First-principles data

Within DFT-PBEsol, a neutral N interstitial in Nb8Pd (space group I4/mmm) (27-atom cell, Pd-rich) is found to have a ΔEf of -2.11 eV.
FePt₄Pd₄ (space group #139) was studied in DFT-r2SCAN, where its heat of formation equals -0.15 eV/atom.
Palladium substituting for cobalt in CoPt₃ (space group #221) (substitution level 1/8) was studied in DFT-PBEsol (remark: doubtful), where its net μ_spin per cell equals 21 μ_B.
Within PBEsol+SOC, ScNbCo₂ (110) (space group #123) (thickness t = 6.4 Å) is found to have a workfunction of 3.95 eV.
Co₄Zn (110) (space group #87) (thickness t = 3.9 Å) was studied in DFT-HSE06, where its computed bandgap energy equals 0.00 eV.
Within DFT-HSE06, PbCd₂SeTe₂ (space group #8) is found to have a lattice parameter a of 15.48 angstrom, a cell parameter along the b axis of 4.546 angstrom, a unit-cell parameter c of 6.656 angstrom, a crystal density of 5.802 g/cm^3, an avg. NN distance rNN of 2.787 angstrom and a β (conventional cell) of 110.6 deg.
CrCo5 (space group C2/m) was studied in MEAM (force field) (remark: without LO-TO splitting), where its maximum zone-center phonon frequency (no LO-TO splitting) equals 248 cm-1.
Within vdW-DF-cx, germanium substituting for tin in Ba₃HfSn₂O₉ (space group #164) (substitution level 1/6) is found to have a computed width of the largest electronic gap close to EF of 2.229 eV and a computed energy gap between occupied and unoccupied states of 2.229 eV.